Computed values

monoclinic LiBiGe<sub>3</sub>Te<sub>5</sub> (space group Cm, #8), neutral V<sub>Te</sub> defect, Te-rich / r²SCAN / defect formation energy: 1.67 eV
monoclinic PdIrO<sub>4</sub> (space group P2/m, #10) / r²SCAN / heat of formation: -0.72 eV/atom
Y2HgTl (space group Fm-3m), (211) surface / r²SCAN / work function: 3.38 eV
Bi2ZrO5 (space group P21/c), no spin / r2SCANh / V/N: 13.4 Å3/atom
monoclinic Pb<sub>3</sub>Mo<sub>15</sub>Se<sub>19</sub> (space group P2<sub>1</sub>/m, #11) / r²SCAN / net spin moment: 0.00 μB per atom
Nb2Ni21B6 (space group Fm-3m), (111) surface, no spin / r²SCAN / surface formation energy: 2.44 J/m2
CrB-type YGe(010) surface (space group Cmcm, #63) / r²SCAN (remark: on (010), next to Y) / ΔE‡_diss(H<sub>2</sub>*, r²SCAN): 0.46 eV / H<sub>2</sub> dissociation barrier starting from the gas-phase molecule at the r2SCAN level: 0.301 eV / E<sub>FS</sub>(H<sub>2</sub> dissociation, adjacent fragments, r²SCAN): -0.73 eV / TS energy for H<sub>2</sub> bond scission calculated with the r2SCAN meta-GGA: 0.30 eV
orthorhombic BiGaSe<sub>3</sub> (space group Ama2, #40) / HSE06+D3 / net spin moment: 0.00 μB per atom
monoclinic AgZnInTe<sub>3</sub> (space group Cm, #8) / the study of doping limits (r2SCAN, against HSE06's band edges) / E<sub>C</sub> − E<sub>F</sub> at the n-type doping limit: 0.17 eV / p-type Fermi level limit above E<sub>v</sub>: -0.07 eV / lower of the two doping limits, each measured into the gap from its band edge: -0.07 eV
monoclinic TaNi<sub>2</sub>Se<sub>2</sub>S (space group P2<sub>1</sub>/m, #11) / r2SCAN+rVV10 / V/N: 18.6 Å3/atom
monoclinic Zr<sub>5</sub>TaN<sub>6</sub> (space group C2/m, #12) / r²SCAN / mass per unit volume: 8.47 g cm⁻³ / decomposition energy ΔE<sub>d</sub> (compound minus competing phases): 72 meV atom⁻¹ / cohesive energy (E<sub>coh</sub>): 7.21 eV/atom / total density of states (TDOS) at E<sub>F</sub>: 0.35 per eV per atom
trigonal Cd<sub>2</sub>AlSbSe<sub>2</sub> (space group P3m1, #156) / r2SCAN+rVV10 / V/N: 28.6 Å3/atom
Bi6UO12 (space group R-3) / HSE06 with spin-orbit coupling where it matters, at 300 K / density of states effective mass for electrons m<sub>de</sub> with the HSE06 hybrid functional: 21.55 mₑ
orthorhombic BiTa<sub>3</sub>O<sub>9</sub> (space group Pnma, #62) / HSE / computed energy band gap: 4.13 eV
tetragonal SrScPt (space group P4/nmm, #129) / r2SCAN+rVV10 / mass per unit volume: 6.81 g cm⁻³ / decomposition energy ΔE<sub>d</sub> (compound minus competing phases): 17 meV atom⁻¹ / cohesive energy (E<sub>coh</sub>): 4.95 eV/atom / total density of states (TDOS) at E<sub>F</sub>: 1.04 per eV per atom
orthorhombic La<sub>3</sub>Cu<sub>9</sub>Al<sub>2</sub> (space group Immm, #71) / r²SCAN / transport spin polarization (negative if minority spins dominate): 0.00 % / minimum plasma frequency over all directions: 2.98 eV / plasma frequency maximized over polarization directions: 4.21 eV / ρ<sub>0λ</sub>: 17.3 10⁻¹⁶ Ω m² / minimum ρλ over the transport axes: 12.2 10⁻¹⁶ Ω m² / resistivity times electron mean free path along the axis where the product is largest: 22.9 10⁻¹⁶ Ω m²